DFT results

formula; symmetry; method; surface energy σ [J m-2]
rubidium zinc phosphate(10-1) surface; P2_1; r2SCAN; 0.49
Y2AgTe(010) surface; Cmcm; r²SCAN+rVV10; 0.47